SrZnSnSe4 in Ama2 (temperature: 300) was studied in Boltzmann equation in PET-MAD, on a structure that the potential relaxed and DFT didn't, where its mean LTC at room temperature (phonon Boltzmann equation, machine-learned force field) equals 1.50 W/m-K, its largest eigenvalue of the κl tensor at room temperature (MLIP + BTE) equals 1.86 W/m-K, its smallest principal value of the MLIP-based BTE lattice thermal conductivity tensor at room temperature equals 1.23 W/m-K, its κL anisotropy (max/min) at room temperature from the phonon BTE with an ML potential equals 1.51, its isotropic average of κl at room temperature in the absence of isotopic disorder (MLFF-based Boltzmann transport calculation) equals 1.52 W/m-K and its phonon ⟨Γ/ω⟩ at room temperature (MLIP, BTE) equals 2.09 %.
Li2MgTiO4 in I-4m2 was studied in DD-r2SCANH, where its Eg^dir − Eg (DD-r2SCANH) equals 0.05 eV.
Within r²SCAN, Ti6Si2B in P-62m is found to have a ρ_calc of 4.48 g/cm³, a decomposition energy ΔEd (compound minus competing phases) of -20 meV per atom, a cohesive energy of the solid of 5.54 eV per atom and a N(EF) of 0.52 per eV per atom.
Si2BP in I-42d was studied in HSE06 with spin-orbit coupling where it matters, at 300 K, where its electron density-of-states effective mass (HSE06) equals 0.60 m0.
In the lab, BaSi2O5 (phase not stated) shows a density of 3.7 g/cm³ (orthorhombic). BaSi2O5 in Cmce was studied in r²SCAN, where its ρ_calc equals 5.08 g/cm³, its decomposition energy ΔEd (compound minus competing phases) equals 159 meV per atom and its cohesive energy of the solid equals 6.21 eV per atom.
Within r²SCAN, Mg3MnS4 in P-43m is found to have a compression modulus of 60 GPa.
Within r2SCAN with the gap of HSE06, with independent particles, Nb2O5 in Cmmm is found to have a highest principal refractive index n_max (λ → ∞) of 2.53 and an E0 (Wemple-DiDomenico model) of 5.7 eV.
ScGaO3 in Pna21 was studied in DD-RSH-CAM with spin-orbit coupling, where its calculated lowest direct band-to-band transition energy minus band gap in DD-RSH-CAM equals 0.00 eV.
Ruddlesden–Popper Ba3Sn2O7 (gap: own, wavelength: 589, thickness: 500) was studied in r²SCAN, where its calculated blueshift of the optical absorption onset from the electronic band gap equals 0.37 eV, its calculated Kane energy parameter of the lowest vertical band-to-band transition equals 0.00 eV, its refractive index at 589 nm equals 2.01 and its optical anisotropy Δn (589 nm) equals 0.025.
Within r²SCAN, Sr2IrO5 in Pnma is found to have a modulus of rigidity (G) of 56 GPa and a Young modulus of 142 GPa.
KLiZnO2 in C2/m was studied in Boltzmann equation in r2SCAN, where its r2SCAN BTE coherent share of κ_lat at room temperature equals 7.02 %, its κph anisotropy ratio (max/min, 300 K, r2SCAN-BTE) equals 2.68, its smallest principal value of the lattice thermal conductivity tensor at room temperature calculated with the r²SCAN functional equals 2.33 W/m-K, its average relative linewidth ⟨Γ/ω⟩ at room temperature from the r2SCAN phonon Boltzmann equation equals 2.89 % and its κl,avg (300 K, phonon BTE, r2SCAN) equals 3.97 W/m-K.
Al4As2O9 in Pbam was studied in Boltzmann equation in r2SCAN, where its r2SCAN BTE coherent share of κ_lat at room temperature equals 3.11 %, its κph anisotropy ratio (max/min, 300 K, r2SCAN-BTE) equals 1.69, its smallest principal value of the lattice thermal conductivity tensor at room temperature calculated with the r²SCAN functional equals 12.7 W/m-K, its average relative linewidth ⟨Γ/ω⟩ at room temperature from the r2SCAN phonon Boltzmann equation equals 0.81 % and its κl,avg (300 K, phonon BTE, r2SCAN) equals 16.72 W/m-K.
Sc3Hf2N4 in C2/m (spin-orbit: if heavy) was studied in the Boltzmann equation for a metal (r2SCAN, scaled by Ziman's formula, with PBEsol's spin-orbit correction), where its Ziman resistivity ρe-ph at T = 77 K equals 2.06 μΩ-cm.
Within Boltzmann equation in r2SCAN, LiBC in P63/mmc is found to have a r2SCAN BTE coherent share of κ_lat at room temperature of 0.39 %, a κph anisotropy ratio (max/min, 300 K, r2SCAN-BTE) of 4.77, a lattice thermal conductivity along the least conductive direction at room temperature (BTE, r2SCAN) of 27.11 W/m-K, an average relative linewidth ⟨Γ/ω⟩ at room temperature from the r2SCAN phonon Boltzmann equation of 0.70 % and a r2SCAN direction-averaged lattice thermal conductivity κL at room temperature of 95.3 W/m-K.
Within an optimally tuned hybrid (PBE-based), PbNb2O6 in C2/c is found to have a tuned short-range exact-exchange mixing parameter of 20.2 % and a ⟨r²⟩ − ⟨r⟩² of the Wannier function used for tuning of 1.21 Å².
Within r2SCAN, for the best-conducting or the mean polarisation, Co4Ga3Ge in R3 (remark: above a zero of ε1 at 0.34 eV that is too damped to count) is found to have an Epl of the lowest plasmon mode (best-conducting or average polarization) of 18.40 eV.
ZrNbC2 in R-3m (spin-orbit: if heavy) was studied in r²SCAN, where its ω_log equals 32.3 meV, its r2SCAN London penetration depth λL in the clean limit, including any SOC correction equals 44 nm, its coherence length ξ of the defect-free superconductor from r2SCAN, with any correction for spin-orbit interaction equals 88 nm, its relative spread of the superconducting gap over the Fermi surface (r2SCAN, with any SOC correction) equals 32 % and its electron–phonon coupling constant times mean square phonon energy (r2SCAN, including any spin–orbit correction) equals 1287 meV².
BiGe4Te5 in Immm was studied in r²SCAN, where its volume equals 28 Å3/atom.
Ti2V(PO4)3 in R3c was studied in r2SCAN+U, where its compression modulus equals 142 GPa.
KPbBP2O8 in Cc was studied in r²SCAN, where its volume equals 14 Å3/atom.
Within HSE, perovskite LaLuO3 is found to have a volume of 15 Å3/atom.
Experiment gives Zn2In2S5 (P63mc) an optical gap of 2.65 eV (hexagonal, 77 K, from fundamental absorption edge). Within HSE, Zn2In2S5 in P63mc is found to have a calculated electronic band gap of 0.9 eV.
Ta4N5 in I4/m was studied in Ziman's formula (on r2SCAN's electron-phonon coupling, with PBEsol's spin-orbit correction), where its temperature coefficient of the phonon-limited resistivity at room temperature (r2SCAN, with any spin-orbit correction) equals 0.360 % per K.
SrPd2P2 in I4/mmm was studied in r²SCAN, where its enthalpy of formation equals -0.9 eV per atom.